compound  space group  case  theory  remark  result
Au6Ag5Sn  -  film with its surfaces parallel to the (010) planes, about 9 Å thick ({11-20} on the underlying hexagonal axes), with Li for the outermost Ag  HSE12  -  calculated bandgap energy 0.00 eV
Rb2ScInBr6  R-3  neutral In interstitial, 30-atom cell, from the pure elements  r²SCAN  -  E_form 1.76 eV
cubic Ba2FeNbO6  Fm-3m  -  GGA-PBEsol  not the ground state  largest local spin magnetic moment μ_spin 3.909 μB
rhombohedral BaRhCu2  R3m  substitutional Cs impurity at the Ba site (CsBa), 1 in 8  r²SCAN  -  DOS within ~0.4 eV of EF 0.518 states/eV per atom